{"formula": "WMo2Ga8", "sg": "C2/m", "xc": "r2SCAN", "partial DOS of W 5d states at EF per eV and W atom": 0.16, "partial DOS of Mo 4d states at EF per eV and Mo atom": 0.21, "partial DOS of Ga 4s states at EF per eV and Ga atom": 0.001, "partial DOS of Ga 4p states at EF per eV and Ga atom": 0.010}
{"formula": "Sr2PtCu3Ga4", "sg": "P-4m2", "xc": "r2SCAN", "second-order elastic constant C11 [GPa]": 115, "second-order elastic constant C12 [GPa]": 33.4, "second-order elastic constant C13 [GPa]": 68.2, "second-order elastic constant C33 [GPa]": 100, "second-order elastic constant C44 [GPa]": 38.0, "second-order elastic constant C66 [GPa]": 23.5}